Relaxed structures from a DFT study of these cases:
- N on Si's site with added H near the interface of Si3N4 on Si(001)
- N on Si's site near the interface of Si3N4 on Si(001)

They can include metastable forms and reference structures, such as a clean host or a free molecule. Learned potentials proposed many of the starting structures, and made any amorphous part.

A periodic cell (H19N73Si162), relaxed in r2SCAN:
254
Lattice="11.5491 0 0 0 11.5491 0 0.5542 0.4135 28.1478" pbc="T T T"
N 6.863 3.529 0.033
Si 6.565 8.943 0.039
N 11.405 5.023 0.091
N 6.557 10.631 0.122
H 0.112 5.987 0.272
N 4.039 3.939 0.465
N 4.158 0.213 0.572
Si 9.716 0.451 0.801
Si 9.924 4.555 0.978
Si 9.721 8.463 0.968
Si 2.481 3.46 1.146
Si 5.642 3.8 1.218
Si 2.548 11.516 1.24
Si 2.818 7.721 1.342
Si 5.648 11.408 1.413
Si 5.216 7.83 1.552
Si 9.967 2.365 2.222
Si 2.126 5.664 2.365
Si 9.771 6.384 2.384
Si 5.889 5.808 2.527
Si 9.635 10.195 2.492
Si 5.991 1.915 2.581
Si 2.164 9.634 2.59
Si 2.267 1.805 2.708
Si 5.721 9.672 2.939
Si 8.035 2.16 3.735
Si 0.179 6.055 3.725
Si 0.199 2.145 3.798
Si 7.88 6.051 3.795
Si 0.097 9.871 3.789
Si 3.968 5.773 3.909
Si 7.83 9.839 3.97
Si 4.144 1.929 4.063
Si 3.844 9.729 4.233
Si 0.178 4.103 5.131
Si 7.931 4.075 5.137
Si 0.164 0.219 5.207
Si 7.892 0.265 5.237
Si 0.155 7.92 5.184
Si 4.046 3.923 5.317
Si 3.949 7.7 5.348
Si 7.862 7.884 5.281
Si 4.004 0.12 5.504
Si 9.826 4.054 6.547
Si 9.807 0.174 6.613
Si 2.062 4.027 6.582
Si 6.019 4.027 6.58
Si 2.017 7.843 6.647
Si 5.934 7.836 6.633
Si 9.806 7.858 6.631
Si 2.013 0.202 6.703
Si 6.01 0.186 6.699
Si 9.808 2.134 7.935
Si 2.038 2.15 8.007
Si 5.972 2.144 8.001
Si 2.05 5.921 7.989
Si 5.966 5.921 7.988
Si 9.809 5.92 8.006
Si 2.063 9.775 8.001
Si 5.971 9.764 8.001
Si 9.803 9.8 8.016
Si 7.907 2.137 9.334
Si 4.004 2.159 9.322
Si 4.006 5.949 9.313
Si 4.016 9.779 9.328
Si 11.681 2.138 9.366
Si 7.863 5.915 9.376
Si 11.729 5.899 9.4
Si 7.863 9.768 9.398
Si 11.732 9.774 9.41
Si 4.013 0.189 10.621
Si 7.852 0.224 10.686
Si 11.749 0.216 10.71
Si 3.993 4.069 10.719
Si 4.011 7.848 10.711
Si 7.853 4.002 10.778
Si 11.733 3.996 10.804
Si 7.868 7.823 10.757
Si 11.725 7.821 10.764
Si 5.879 0.262 12.027
Si 9.795 11.681 12
Si 2.169 0.245 12.063
Si 5.873 4.025 12.127
Si 9.792 4.067 12.124
Si 9.793 7.787 12.121
Si 2.112 7.853 12.126
Si 5.917 7.853 12.103
Si 2.142 4.024 12.179
Si 9.801 2.061 13.296
Si 5.951 9.873 13.307
Si 9.792 9.759 13.368
Si 2.091 9.856 13.359
Si 5.618 2.119 13.535
Si 5.95 5.929 13.509
Si 2.401 2.101 13.574
Si 2.062 5.944 13.553
Si 9.797 5.931 13.615
H 4.014 4.153 13.89
Si 7.763 2.019 14.56
Si 11.809 2.018 14.628
Si 4.041 10.06 14.619
Si 7.855 9.74 14.68
Si 11.708 9.777 14.717
N 4.001 2.038 14.848
Si 4.017 5.449 14.776
Si 7.812 5.879 14.939
Si 11.75 5.954 15.003
Si 4.1 8.164 15.908
Si 7.856 11.714 15.932
Si 3.99 0.477 15.964
Si 11.625 11.715 16.03
Si 7.881 3.761 16.072
Si 11.709 3.808 16.092
Si 7.737 7.895 16.172
Si 3.997 3.48 16.346
Si 11.852 7.999 16.267
H 9.605 9.802 17.135
Si 9.68 0.686 17.291
Si 9.8 3.154 17.272
Si 9.733 8.311 17.3
Si 6 11.745 17.332
Si 1.986 0.259 17.37
Si 5.818 8.573 17.427
Si 2.421 8.704 17.365
Si 6.205 3.165 17.61
Si 1.786 3.257 17.7
N 5.96 10.188 18.132
N 2.156 10.281 18.235
N 6.301 1.539 18.444
N 1.601 1.627 18.473
N 2.787 7.445 18.528
N 5.642 7.443 18.744
N 9.811 3.999 18.857
N 6.642 4.309 18.907
N 1.359 4.498 18.905
H 6.445 6.845 18.904
H 11.591 7.186 18.877
H 6.651 10.168 18.89
N 4.026 5.086 19.385
Si 4.186 6.83 19.381
N 11.15 9.9 19.417
Si 9.937 11.158 19.403
Si 1.369 7.343 19.503
Si 8.226 4.065 19.646
Si 9.837 8.718 19.602
Si 11.344 4.246 19.737
Si 1.269 10.16 19.764
Si 0.778 1.361 20.052
N 8.766 10.079 20.12
N 10.668 0.865 20.246
Si 6.429 1.678 20.205
Si 5.37 4.287 20.153
Si 2.482 4.887 20.23
H 10.046 1.643 20.438
N 1.649 8.738 20.523
N 7.831 2.621 20.598
N 0.512 2.926 20.644
N 5.109 2.691 20.677
N 1.75 6.328 20.777
N 1.603 11.537 20.799
H 4.012 10.243 20.865
N 9.307 7.762 20.973
H 6.142 8.674 21.013
N 8.396 5.051 21.06
N 10.959 5.068 21.249
N 4.159 7.151 21.167
N 6.008 0.558 21.497
Si 2.583 7.715 21.505
N 5.785 5.085 21.634
H 6.522 5.777 21.574
Si 8.361 9.216 21.589
Si 9.603 6.15 21.663
N 6.633 9.217 21.722
N 3.096 4.371 21.787
N 4 10.394 21.876
Si 11.257 3.491 22.03
Si 8.304 3.593 21.975
Si 4.895 1.791 22.142
Si 4.293 5.692 22.194
Si 2.663 11.471 22.219
Si 5.712 10.568 22.282
N 3.181 1.572 22.353
N 9.79 2.782 22.365
H 11.599 8.762 22.476
Si 2.513 3.105 22.817
H 11.035 11.558 22.796
N 11.313 7.967 23.037
N 2.416 8.074 23.094
N 0.828 3.039 23.204
N 8.973 9.535 23.224
N 9.294 6.411 23.402
N 7.995 3.807 23.69
N 8.231 0.94 23.849
N 5.448 2.027 23.805
Si 9.824 8.079 23.82
N 2.107 10.835 23.797
N 10.901 11.517 23.806
Si 9.11 2.413 23.886
N 4.229 5.935 23.901
Si 1.112 7.425 23.918
N 6.062 10.816 23.994
N 1.365 5.782 24.077
H 4.449 7.919 24.22
Si 9.237 11.076 24.172
Si 2.677 9.241 24.299
Si 6.596 0.876 24.436
N 3.089 3.523 24.358
H 0.603 5.27 24.512
Si 8.395 5.322 24.465
Si 2.833 5.196 24.733
N 4.31 8.816 24.677
Si 11.991 2.741 24.828
Si 0.81 11.535 24.768
N 7.047 6.296 24.877
Si 5.5 5.633 25.009
N 10.283 2.51 25.055
Si 4.471 2.788 25.058
N 1.414 8.428 25.312
Si 5.563 9.764 25.277
N 1.299 1.483 25.527
N 10.105 8.39 25.546
N 5.243 4.131 25.784
N 11.95 4.08 25.895
N 8.818 10.831 25.851
N 9.114 4.879 26.002
N 11.902 10.707 26.142
N 6.582 0.999 26.183
Si 10.308 3.718 26.238
N 3.93 1.726 26.309
N 6.989 8.834 26.279
Si 11.673 9.029 26.253
Si 8.828 9.218 26.349
Si 6.773 7.069 26.436
N 2.818 5.329 26.476
N 4.752 10.572 26.513
N 5.196 6.513 26.561
Si 2.311 1.713 26.936
Si 5.04 0.626 26.996
H 4.038 10.03 26.983
Si 8.007 11.931 27.028
Si 4.446 5.056 27.064
Si 1.419 4.571 27.153
H 10.257 3.248 27.621
Si 8.587 5.078 27.674
N 7.793 6.577 27.684
Si 12.003 11.068 27.822
N 9.039 1.318 27.902
N 2.062 3.179 27.936
N 11.608 9.239 28.024
N 2.041 11.88 27.994
H 7.754 2.974 28.128
H 8.387 7.307 28.068
H 2.987 8.314 28.06
N 8.848 8.995 28.061

A periodic cell (H19N73Si162), relaxed in r2SCAN:
254
Lattice="11.5491 0 0 0 11.5491 0 0.5542 0.4135 28.1478" pbc="T T T"
N 6.865 3.538 0.025
Si 6.569 8.958 0.042
N 11.407 5.036 0.087
N 6.569 10.646 0.125
H 0.111 6.001 0.263
N 4.042 3.939 0.463
N 4.165 0.232 0.575
Si 9.721 0.468 0.787
Si 9.929 4.567 0.975
Si 9.724 8.475 0.967
Si 2.484 3.467 1.142
Si 5.644 3.806 1.209
Si 2.556 11.527 1.237
Si 2.818 7.735 1.314
Si 5.654 11.424 1.412
Si 5.212 7.844 1.538
Si 9.973 2.38 2.208
Si 2.128 5.673 2.329
Si 9.773 6.401 2.364
Si 5.887 5.818 2.496
Si 9.634 10.22 2.468
Si 5.997 1.928 2.573
Si 2.168 9.644 2.567
Si 2.271 1.815 2.702
Si 5.718 9.686 2.924
Si 8.043 2.178 3.714
Si 0.187 6.068 3.682
Si 0.1 9.899 3.748
Si 0.203 2.163 3.778
Si 7.877 6.062 3.752
Si 3.968 5.785 3.874
Si 7.829 9.864 3.935
Si 4.15 1.944 4.049
Si 3.841 9.746 4.212
Si 0.182 4.128 5.095
Si 7.934 4.098 5.101
Si 0.166 7.939 5.113
Si 0.166 0.237 5.175
Si 7.896 0.285 5.207
Si 7.86 7.9 5.213
Si 4.048 3.944 5.29
Si 3.951 7.71 5.306
Si 4.006 0.134 5.483
Si 2.06 4.051 6.546
Si 6.026 4.051 6.542
Si 9.83 4.089 6.505
Si 9.812 7.877 6.524
Si 9.81 0.197 6.578
Si 2.01 7.86 6.583
Si 5.944 7.851 6.568
Si 2.009 0.216 6.669
Si 6.018 0.2 6.665
Si 9.812 2.171 7.887
Si 2.043 5.956 7.937
Si 5.98 5.956 7.935
Si 9.814 5.985 7.925
Si 2.054 9.775 7.943
Si 5.987 9.763 7.941
Si 9.807 9.783 7.919
Si 2.034 2.171 7.961
Si 5.982 2.164 7.955
Si 4.01 5.996 9.236
Si 4.02 9.764 9.239
Si 4.008 2.175 9.256
Si 7.915 2.172 9.288
Si 11.679 2.175 9.32
Si 7.89 5.984 9.304
Si 11.709 5.97 9.33
Si 7.897 9.755 9.314
Si 11.706 9.764 9.326
Si 4.016 0.168 10.501
Si 7.915 0.202 10.566
Si 11.692 0.198 10.589
Si 3.998 4.117 10.612
Si 7.905 4.087 10.685
Si 11.689 4.083 10.713
Si 4.015 7.869 10.674
Si 7.873 7.856 10.74
Si 11.728 7.857 10.748
Si 5.946 0.196 11.822
Si 2.107 0.186 11.858
Si 2.103 4.132 12.013
Si 5.921 4.129 11.96
Si 9.798 11.694 11.965
Si 9.795 4.069 12.097
Si 9.796 7.793 12.111
Si 2.135 7.893 12.117
Si 5.904 7.887 12.095
Si 2.352 2.11 13.144
Si 5.684 2.119 13.108
Si 9.802 2.064 13.297
Si 9.794 9.774 13.345
Si 2.111 9.927 13.347
Si 5.938 9.935 13.298
Si 5.899 5.937 13.503
Si 2.125 5.961 13.547
Si 9.804 5.916 13.598
N 4.026 2.187 13.764
Si 0.337 2.019 14.547
Si 7.698 2.009 14.485
H 4.033 2.885 14.515
Si 7.854 9.76 14.663
Si 11.716 9.793 14.693
Si 4.044 10.312 14.652
Si 7.798 5.84 14.912
Si 11.78 5.916 14.983
Si 4.029 5.996 14.988
Si 4.118 8.351 15.936
Si 7.826 11.729 15.923
Si 11.669 11.733 15.996
Si 7.832 3.715 16.062
Si 11.777 3.765 16.093
Si 7.764 7.873 16.123
Si 11.847 7.983 16.225
Si 4.013 0.671 16.33
Si 4.003 3.207 16.844
H 9.615 9.786 17.122
Si 9.698 0.684 17.261
Si 9.806 3.153 17.256
Si 9.741 8.296 17.288
Si 2.359 8.672 17.398
Si 5.903 8.522 17.454
Si 6.052 11.688 17.46
Si 1.963 11.776 17.455
Si 6.241 3.118 17.726
Si 1.774 3.207 17.818
N 6.071 10.102 18.208
N 2.101 10.225 18.278
N 6.443 1.48 18.543
N 1.495 1.57 18.549
N 2.77 7.413 18.537
H 6.356 6.6 18.714
N 5.653 7.335 18.699
N 9.812 3.984 18.866
H 11.591 7.155 18.895
H 6.8 10.054 18.933
N 6.68 4.304 18.969
N 1.342 4.477 18.974
N 4.032 5.075 19.44
Si 4.184 6.808 19.391
N 11.116 9.888 19.445
Si 9.901 11.148 19.406
Si 1.36 7.311 19.538
Si 9.812 8.702 19.601
Si 8.252 4.054 19.701
Si 11.328 4.222 19.777
Si 1.229 10.13 19.809
Si 0.703 1.321 20.12
N 8.718 10.053 20.097
Si 5.384 4.272 20.193
N 10.595 0.822 20.326
Si 6.478 1.658 20.28
Si 2.488 4.873 20.27
H 9.976 1.597 20.54
N 1.626 8.709 20.552
N 7.855 2.623 20.673
N 5.133 2.671 20.705
N 0.464 2.893 20.687
N 1.763 6.314 20.816
H 4.016 10.246 20.878
N 1.558 11.503 20.851
N 9.306 7.757 20.985
N 8.409 5.055 21.103
H 6.119 8.63 21.077
N 4.17 7.161 21.173
N 10.965 5.067 21.276
N 6.018 0.542 21.547
Si 2.591 7.711 21.528
H 6.532 5.773 21.594
Si 8.351 9.206 21.596
N 5.794 5.082 21.668
Si 9.614 6.155 21.69
N 3.106 4.356 21.817
N 6.626 9.198 21.755
N 3.997 10.388 21.89
Si 8.306 3.61 22.034
Si 11.253 3.497 22.072
Si 4.892 1.777 22.167
Si 4.301 5.693 22.209
Si 2.655 11.457 22.242
Si 5.708 10.553 22.313
N 3.176 1.56 22.369
N 9.79 2.806 22.428
H 11.606 8.758 22.478
Si 2.515 3.095 22.845
H 11.035 11.566 22.802
N 11.318 7.97 23.046
N 2.425 8.072 23.115
N 0.832 3.038 23.232
N 8.978 9.543 23.224
N 9.302 6.42 23.425
N 7.985 3.816 23.742
N 5.447 2.027 23.822
Si 9.829 8.089 23.829
N 2.112 10.829 23.821
N 10.904 11.526 23.813
N 8.229 0.946 23.864
Si 9.103 2.42 23.936
N 4.233 5.943 23.914
Si 1.114 7.424 23.93
N 6.061 10.812 24.019
N 1.369 5.781 24.084
Si 9.24 11.083 24.176
H 4.449 7.915 24.252
Si 2.679 9.237 24.324
Si 6.594 0.875 24.447
N 3.095 3.525 24.379
H 0.609 5.267 24.522
Si 8.403 5.336 24.494
Si 2.837 5.199 24.742
N 4.311 8.815 24.702
Si 0.811 11.536 24.777
Si 11.986 2.737 24.851
N 7.053 6.31 24.895
Si 5.508 5.641 25.02
N 10.28 2.504 25.101
Si 4.479 2.795 25.074
N 1.413 8.422 25.328
Si 5.565 9.763 25.302
N 1.303 1.482 25.537
N 10.106 8.399 25.554
N 5.25 4.14 25.794
N 11.955 4.086 25.902
N 8.82 10.839 25.855
N 9.131 4.898 26.023
N 11.901 10.709 26.148
N 6.584 1.008 26.19
N 3.935 1.731 26.318
Si 10.318 3.73 26.264
N 6.99 8.843 26.288
Si 11.674 9.032 26.263
Si 8.829 9.228 26.354
N 2.821 5.341 26.482
Si 6.774 7.08 26.452
N 4.755 10.576 26.534
N 5.199 6.522 26.571
Si 2.316 1.719 26.941
Si 5.045 0.634 27.003
H 4.037 10.042 27.005
Si 8.012 11.943 27.029
Si 4.448 5.066 27.069
Si 1.425 4.58 27.157
H 10.283 3.274 27.651
Si 8.59 5.092 27.688
N 7.794 6.59 27.699
Si 12.009 11.077 27.824
N 9.043 1.341 27.891
N 2.063 3.185 27.936
H 2.992 8.336 28.031
N 11.614 9.246 28.031
N 2.047 11.886 27.996
H 7.758 2.983 28.115
H 8.389 7.32 28.08
N 8.851 9.006 28.063

A periodic cell (H19N73Si162, charge -1, net moment 1 μB), relaxed in r2SCAN:
254
Lattice="11.5491 0 0 0 11.5491 0 0.5542 0.4135 28.1478" pbc="T T T"
N 6.863 3.529 0.024
Si 6.569 8.948 0.045
N 11.406 5.027 0.081
N 6.568 10.636 0.126
H 0.119 5.987 0.269
N 4.04 3.931 0.458
N 4.164 0.221 0.575
Si 9.72 0.459 0.789
Si 9.93 4.56 0.976
Si 9.723 8.463 0.97
Si 2.483 3.462 1.139
Si 5.642 3.8 1.208
Si 2.555 11.52 1.24
Si 2.817 7.733 1.317
Si 5.654 11.417 1.413
Si 5.21 7.84 1.542
Si 9.971 2.375 2.208
Si 2.129 5.671 2.329
Si 9.773 6.394 2.365
Si 5.884 5.813 2.496
Si 9.632 10.212 2.469
Si 5.994 1.926 2.572
Si 2.167 9.642 2.574
Si 2.271 1.814 2.7
Si 5.718 9.682 2.927
Si 8.038 2.182 3.711
Si 0.19 6.069 3.682
Si 0.204 2.169 3.775
Si 7.873 6.062 3.751
Si 0.099 9.901 3.753
Si 3.966 5.785 3.876
Si 7.829 9.865 3.941
Si 4.148 1.947 4.05
Si 3.842 9.747 4.218
Si 0.184 4.132 5.096
Si 7.931 4.101 5.103
Si 0.167 7.939 5.116
Si 0.167 0.247 5.173
Si 7.892 0.294 5.205
Si 7.857 7.898 5.215
Si 4.047 3.947 5.294
Si 3.95 7.712 5.311
Si 4.005 0.14 5.485
Si 6.024 4.057 6.548
Si 9.829 4.097 6.502
Si 9.81 7.871 6.524
Si 9.809 0.217 6.569
Si 2.06 4.057 6.552
Si 2.011 7.867 6.591
Si 5.943 7.857 6.576
Si 2.008 0.229 6.672
Si 6.016 0.213 6.668
Si 9.811 2.189 7.89
Si 2.043 5.962 7.946
Si 5.978 5.961 7.944
Si 9.813 5.981 7.936
Si 2.056 9.789 7.944
Si 5.984 9.776 7.943
Si 9.807 9.797 7.884
Si 2.035 2.18 7.971
Si 5.978 2.174 7.966
Si 4.009 6.007 9.248
Si 4.019 9.8 9.249
Si 4.007 2.188 9.274
Si 7.916 2.187 9.295
Si 11.677 2.19 9.327
Si 7.887 5.979 9.318
Si 11.711 5.966 9.345
Si 7.914 9.774 9.286
Si 11.687 9.782 9.299
Si 4.016 0.193 10.537
Si 7.924 0.207 10.553
Si 11.681 0.203 10.576
Si 3.997 4.132 10.632
Si 7.881 4.086 10.719
Si 11.711 4.084 10.748
Si 4.015 7.896 10.667
Si 7.889 7.885 10.709
Si 11.712 7.886 10.719
Si 5.977 0.26 11.824
Si 2.074 0.248 11.859
Si 5.895 4.125 12.013
Si 9.797 11.706 11.96
Si 2.129 4.132 12.067
Si 9.795 4.061 12.105
Si 9.796 7.801 12.105
Si 5.932 7.945 12.054
Si 2.109 7.951 12.079
Si 2.444 2.113 13.227
Si 5.591 2.122 13.194
Si 9.802 2.06 13.319
Si 9.794 9.782 13.337
Si 2.099 9.977 13.323
Si 5.951 9.984 13.272
Si 2.1 6.04 13.499
Si 5.93 6.017 13.45
Si 9.805 5.913 13.598
N 4.024 1.978 13.789
Si 0.349 2.02 14.546
Si 7.683 2.009 14.484
Si 4.045 10.423 14.604
Si 7.853 9.771 14.653
Si 11.716 9.803 14.685
Si 4.034 6.414 14.782
Si 7.791 5.838 14.909
Si 11.788 5.913 14.984
H 3.984 3.977 15.786
Si 4.122 8.521 15.913
Si 7.82 11.728 15.932
Si 11.665 11.733 16.001
Si 7.83 3.701 16.07
Si 11.785 3.75 16.105
Si 7.766 7.874 16.104
Si 11.843 7.983 16.212
Si 4.014 0.591 16.339
Si 4.001 2.939 16.863
H 9.609 9.78 17.142
Si 9.694 0.673 17.267
Si 9.807 3.146 17.255
Si 9.737 8.288 17.281
Si 5.912 8.51 17.444
Si 2.35 8.661 17.391
Si 6.05 11.631 17.484
Si 1.961 11.725 17.465
Si 6.235 3.053 17.732
Si 1.786 3.14 17.832
N 6.11 10.056 18.248
N 2.078 10.184 18.301
N 2.767 7.39 18.521
N 6.464 1.425 18.563
N 1.473 1.513 18.567
H 6.313 6.521 18.612
N 5.642 7.286 18.653
N 9.81 3.962 18.877
H 11.59 7.123 18.887
H 6.87 10.005 18.939
N 6.677 4.262 18.97
N 1.349 4.427 18.981
N 4.033 5.048 19.438
Si 4.18 6.779 19.369
Si 9.885 11.129 19.411
Si 1.36 7.284 19.526
N 11.098 9.865 19.465
Si 9.799 8.679 19.598
Si 8.249 4.026 19.703
Si 11.329 4.19 19.777
Si 1.212 10.097 19.82
Si 0.683 1.282 20.13
N 8.7 10.026 20.099
Si 5.382 4.241 20.185
Si 6.482 1.626 20.286
Si 2.492 4.843 20.261
N 10.576 0.785 20.359
H 9.961 1.568 20.559
N 1.612 8.673 20.556
N 5.132 2.64 20.705
N 7.853 2.599 20.687
N 0.45 2.857 20.694
N 1.767 6.285 20.804
H 4.011 10.215 20.884
N 1.542 11.469 20.87
N 9.302 7.735 20.991
N 8.405 5.033 21.107
H 6.112 8.605 21.089
N 4.172 7.141 21.161
N 10.966 5.044 21.279
Si 2.589 7.681 21.52
N 6.019 0.517 21.56
H 6.53 5.744 21.58
Si 8.345 9.182 21.596
N 5.794 5.053 21.663
Si 9.612 6.131 21.688
N 3.105 4.332 21.816
N 6.62 9.17 21.769
N 3.993 10.366 21.895
Si 8.3 3.592 22.039
Si 11.249 3.476 22.073
Si 4.889 1.754 22.166
Si 4.302 5.671 22.197
Si 2.65 11.434 22.243
Si 5.705 10.529 22.318
N 3.173 1.536 22.373
N 9.786 2.795 22.441
H 11.603 8.725 22.454
Si 2.512 3.073 22.843
H 11.033 11.552 22.802
N 11.318 7.955 23.049
N 2.427 8.05 23.111
N 0.829 3.019 23.235
N 8.974 9.525 23.227
N 9.303 6.4 23.427
N 5.444 2.009 23.824
N 7.978 3.799 23.75
Si 9.828 8.072 23.828
N 2.112 10.809 23.827
N 10.903 11.509 23.814
N 8.227 0.929 23.868
Si 9.099 2.405 23.942
N 4.234 5.924 23.905
Si 1.114 7.406 23.925
N 6.058 10.793 24.024
N 1.368 5.763 24.079
Si 9.239 11.066 24.176
H 4.45 7.898 24.251
Si 2.678 9.215 24.32
Si 6.591 0.857 24.447
N 3.094 3.506 24.378
H 0.608 5.247 24.512
Si 8.403 5.32 24.494
Si 2.838 5.182 24.734
N 4.31 8.796 24.706
Si 0.811 11.518 24.777
Si 11.982 2.72 24.852
N 7.053 6.295 24.894
Si 5.507 5.625 25.014
N 10.276 2.485 25.109
Si 4.478 2.78 25.072
N 1.412 8.402 25.327
Si 5.562 9.746 25.306
N 1.301 1.466 25.539
N 10.105 8.383 25.554
N 5.248 4.126 25.791
N 11.953 4.071 25.901
N 8.82 10.823 25.856
N 9.131 4.885 26.025
N 11.903 10.692 26.149
N 6.582 0.993 26.191
N 3.934 1.717 26.318
Si 10.316 3.716 26.267
N 6.988 8.829 26.289
Si 11.674 9.015 26.263
Si 6.772 7.066 26.45
Si 8.828 9.212 26.354
N 2.82 5.328 26.475
N 4.754 10.561 26.538
N 5.196 6.509 26.565
Si 2.315 1.706 26.941
Si 5.044 0.62 27.004
H 4.038 10.026 27.012
Si 8.012 11.929 27.029
Si 4.446 5.054 27.064
Si 1.424 4.569 27.152
H 10.285 3.265 27.656
Si 8.591 5.082 27.689
N 7.792 6.578 27.697
Si 12.007 11.064 27.824
N 9.043 1.329 27.889
N 2.064 3.176 27.933
H 2.993 8.337 28.034
N 11.613 9.232 28.031
N 2.046 11.875 27.997
H 7.755 2.974 28.116
H 8.384 7.31 28.081
N 8.849 8.993 28.064
